Formula & Space group & Case & lab value & Theory & Result \\
\hline
NbW2Mo3 & C2/m & - & - & DFT (LDA) & unit-cell edge length a 9.941 Å; unit cell dimension b 3.137 Å; c-axis lattice parameter 6.283 Å; crystal density 13.39 g cm⁻³; mean distance to the closest neighbouring atom 2.702 Å; cell angle beta (conventional cell) 108.7 ° \\
HfTiCN & R$\bar{3}$m, No. 166 & +1% [11$\bar{2}$0] uniaxial strain & - & DFT-PBEsol & unit-cell edge length a 3.133 Å; c-axis lattice parameter 30.37 Å; crystal density 9.685 g cm⁻³; mean distance to the closest neighbouring atom 2.181 Å; shortest center-to-vertex distance in the C coordination polyhedron 2.181 Å; maximum first-shell C–neighbour separation r$_{max}$ 2.232 Å \\
Ti$_2$Zr$_2$Si$_3$Ge & Pm, No. 6 & (100) in-plane biaxial strain of +1.2% & - & DFT-PBE & unit-cell edge length a 5.192 Å; unit cell dimension b 3.753 Å; c-axis lattice parameter 7.483 Å; crystal density 5.313 g cm⁻³; mean distance to the closest neighbouring atom 2.574 Å; shortest center-to-vertex distance in the Si coordination polyhedron 2.446 Å \\
InGa3Te2Se2 & P3m1 & at 4 GPa & - & PBE+D3(BJ) & unit-cell edge length a 3.887 Å; c-axis lattice parameter 15.67 Å; crystal density 5.968 g cm⁻³; mean distance to the closest neighbouring atom 2.534 Å; shortest center-to-vertex distance in the Ga coordination polyhedron 2.406 Å; maximum first-shell Ga–neighbour separation r$_{max}$ 2.608 Å \\
FeCo2NiB4 & Amm2 & +1.2% uniaxial strain along [001] & - & DFT-PBEsol & unit-cell edge length a 6.014 Å; unit cell dimension b 2.815 Å; c-axis lattice parameter 7.274 Å; crystal density 7.434 g cm⁻³; mean distance to the closest neighbouring atom 1.956 Å; shortest center-to-vertex distance in the Fe coordination polyhedron 2.080 Å \\
Cd$_2$AsI & P3m1, No. 156 & - & - & PBE+D3(BJ) & unit-cell edge length a 4.502 Å; c-axis lattice parameter 7.561 Å; crystal density 5.338 g cm⁻³; mean distance to the closest neighbouring atom 2.683 Å; shortest center-to-vertex distance in the I coordination polyhedron 3.027 Å; maximum first-shell I–neighbour separation r$_{max}$ 3.027 Å \\
NbW2Mo2 & Fmmm & +2% uniaxial strain along [100] & - & DFT-PBE & unit-cell edge length a 3.255 Å; unit cell dimension b 4.495 Å; c-axis lattice parameter 22.54 Å; crystal density 13.14 g cm⁻³; mean distance to the closest neighbouring atom 2.750 Å; shortest center-to-vertex distance in the W coordination polyhedron 2.743 Å \\
TiMo2ReTe8 & P-6m2 & at 2 GPa & - & rev-vdW-DF2 & unit-cell edge length a 3.577 Å; c-axis lattice parameter 26.89 Å; crystal density 8.063 g cm⁻³; mean distance to the closest neighbouring atom 2.730 Å; shortest center-to-vertex distance in the Mo coordination polyhedron 2.733 Å; maximum first-shell Mo–neighbour separation r$_{max}$ 2.743 Å \\
HgNi$_2$Si & P4/mmm, No. 123 & 4 GPa & - & DFT-PBE & unit-cell edge length a 2.832 Å; c-axis lattice parameter 6.584 Å; crystal density 10.88 g cm⁻³; mean distance to the closest neighbouring atom 2.486 Å; shortest center-to-vertex distance in the Ni coordination polyhedron 2.370 Å; maximum first-shell Ni–neighbour separation r$_{max}$ 2.848 Å \\
AlGa$_2$InSb$_4$ & Pmm2, No. 25 & - & - & DFT-PBEsol & unit-cell edge length a 4.396 Å; unit cell dimension b 4.400 Å; c-axis lattice parameter 12.46 Å; crystal density 5.291 g cm⁻³; mean distance to the closest neighbouring atom 2.678 Å \\
Au4AgIn2Sn & Pmm2 & - & - & DFT-r2SCAN & unit-cell edge length a 3.605 Å; unit cell dimension b 4.317 Å; c-axis lattice parameter 10.66 Å; crystal density 12.46 g cm⁻³; mean distance to the closest neighbouring atom 2.804 Å; shortest center-to-vertex distance in the Ag coordination polyhedron 2.841 Å \\
La2Pd3IrGe4 & P4mm & - & - & DFT-PBE & unit-cell edge length a 4.419 Å; c-axis lattice parameter 10.07 Å; crystal density 9.117 g cm⁻³; mean distance to the closest neighbouring atom 2.666 Å \\
LiNi6Si4 & R-3m & - & - & DFT-PBE & unit-cell edge length a 4.872 Å; c-axis lattice parameter 18.63 Å \\
Cu2PbZrTe4 & Pm & - & - & DFT-PBEsol & unit-cell edge length a 6.671 Å; unit cell dimension b 4.185 Å; c-axis lattice parameter 7.579 Å; crystal density 7.348 g cm⁻³; mean distance to the closest neighbouring atom 2.644 Å; cell angle beta (conventional cell) 91.27 ° \\
Sn$_3$Si$_5$ & Cm, No. 8 & -3.6% [100] uniaxial strain & - & DFT (LDA) & unit-cell edge length a 25.89 Å; unit cell dimension b 4.089 Å; c-axis lattice parameter 7.233 Å; crystal density 4.322 g cm⁻³; mean distance to the closest neighbouring atom 2.432 Å; shortest center-to-vertex distance in the Sn coordination polyhedron 2.500 Å \\
Ga$_2$In$_3$P$_2$As$_3$ & R3m, No. 160 & (0001) in-plane biaxial strain of +1% & - & DFT-r2SCAN & unit-cell edge length a 4.175 Å; c-axis lattice parameter 50.63 Å; crystal density 5.022 g cm⁻³; mean distance to the closest neighbouring atom 2.504 Å; shortest center-to-vertex distance in the Ga coordination polyhedron 2.446 Å; maximum first-shell Ga–neighbour separation r$_{max}$ 2.527 Å \\
NbZrV2Si4 & Pmm2 & - & - & DFT-PBEsol & unit-cell edge length a 3.542 Å; unit cell dimension b 7.171 Å; c-axis lattice parameter 4.673 Å; crystal density 5.573 g cm⁻³; mean distance to the closest neighbouring atom 2.513 Å \\
Pb$_6$O & P$\bar{3}$1c, No. 163 & (0001) in-plane biaxial strain of -1% & - & DFT-PBEsol & unit-cell edge length a 6.006 Å; c-axis lattice parameter 11.78 Å; crystal density 11.36 g cm⁻³; mean distance to the closest neighbouring atom 2.531 Å; shortest center-to-vertex distance in the O coordination polyhedron 2.531 Å; maximum first-shell O–neighbour separation r$_{max}$ 2.531 Å \\
Ni$_6$PtIrSi$_8$ & Pm, No. 6 & (001) in-plane biaxial strain of +1.2% & - & DFT-PBEsol & unit-cell edge length a 5.260 Å; unit cell dimension b 3.430 Å; c-axis lattice parameter 11.27 Å; crystal density 7.877 g cm⁻³; mean distance to the closest neighbouring atom 2.301 Å; shortest center-to-vertex distance in the Pt coordination polyhedron 2.369 Å \\
W$_2$NbTaS$_4$Se$_4$ & P$\bar{6}$m2, No. 187 & (0001) in-plane biaxial strain of +1.6% & - & PBE+D3(BJ) & unit-cell edge length a 3.343 Å; c-axis lattice parameter 24.55 Å; crystal density 7.586 g cm⁻³; mean distance to the closest neighbouring atom 2.511 Å; shortest center-to-vertex distance in the Se coordination polyhedron 2.546 Å; maximum first-shell Se–neighbour separation r$_{max}$ 2.547 Å \\
GaZnHgSb$_2$ & P2/m, No. 10 & 4 GPa & - & DFT-PBE & unit-cell edge length a 4.232 Å; unit cell dimension b 4.104 Å; c-axis lattice parameter 7.259 Å; crystal density 7.905 g cm⁻³; mean distance to the closest neighbouring atom 2.799 Å; shortest center-to-vertex distance in the Ga coordination polyhedron 2.947 Å \\
SnSiGe$_2$ & Pmm2, No. 25 & - & - & DFT-PBE & unit-cell edge length a 4.151 Å; unit cell dimension b 4.204 Å; c-axis lattice parameter 5.926 Å; crystal density 4.690 g cm⁻³; mean distance to the closest neighbouring atom 2.521 Å; shortest center-to-vertex distance in the Ge coordination polyhedron 2.478 Å \\
β-Si3N4 & P63/m & - & a = 7.595 Å (β), density 3.19 g/cm³ (β, x-ray diffraction) & DFT-PBEsol & unit-cell edge length a 7.621 Å; c-axis lattice parameter 2.909 Å; crystal density 3.185 g cm⁻³; mean distance to the closest neighbouring atom 1.735 Å; closest interatomic contact involving silicon 1.732 Å \\
LiCuO2 & C2/m & - & - & DFT-PBEsol & unit-cell edge length a 5.734 Å; unit cell dimension b 2.706 Å; c-axis lattice parameter 5.505 Å; crystal density 4.573 g cm⁻³; mean distance to the closest neighbouring atom 1.899 Å; cell angle beta (conventional cell) 119.4 ° \\